Q: What does LDA on r2SCAN+rVV10 geometries give for a short-circuited Ag(111)/Hf₀.₅Zr₀.₅O₂(001)/Ag(111) capacitor with a polar Pca2_1 film (8 cation planes thick, ordered alloy, fcc Ag strained to fit the film, abrupt single-domain model, polarization counted from cubic fluorite, polarized from bottom to top, with one O moved from the film's outermost layer into the electrode at the bottom interface, one per 79 Å², neutral cell) (remark: the same calculation in r2SCAN+rVV10 missed its lab check)?
A: The energy change on moving that oxygen atom into the electrode is 2.83 eV.

Task: estimate the PBEsol on r2SCAN+rVV10 geometries result for a Pca2_1 ZrO₂(001) ferroelectric capacitor with IrAl(110) top and bottom electrodes in short circuit (8 cation planes thick, CsCl-type IrAl strained to fit the film, abrupt single-domain model, polarization counted from cubic fluorite, polarized from bottom to top, with one O moved from the film's outermost layer into the electrode at the top interface, one per 80 Å², neutral cell) (remark: the same calculation in r2SCAN+rVV10 missed its lab check).
Answer: energy change on moving that oxygen atom into the electrode 3.16 eV

Q: What does PBEsol on r2SCAN+rVV10 geometries give for a Pca2_1 HfO₂(001) ferroelectric capacitor with NiSi₂(110) top and bottom electrodes in short circuit (8 cation planes thick, fluorite-type NiSi2 strained to fit the film, abrupt single-domain model, polarization counted from cubic fluorite, polarized from bottom to top, with one O moved from the film's outermost layer into the electrode at the top interface, one per 79 Å², neutral cell) (remark: the same calculation in r2SCAN+rVV10 missed its lab check; includes a change in the film far from the defect)?
A: The energy change on moving that oxygen atom into the electrode is 3.03 eV.

Q: What does RPBE on r2SCAN+rVV10 geometries give for a short-circuited Ru(0001)/Hf₀.₅Zr₀.₅O₂(001)/Ru(0001) capacitor with a polar Pca2_1 film (8 cation planes thick, ordered alloy, hcp Ru strained to fit the film, abrupt single-domain model, polarization counted from cubic fluorite, polarized from bottom to top, with one O moved from the film's outermost layer into the electrode at the bottom interface, one per 79 Å², neutral cell) (remark: the same calculation in r2SCAN+rVV10 missed its lab check; the electrode is strained by up to 5.9%)?
A: The energy change on moving that oxygen atom into the electrode is 3.98 eV.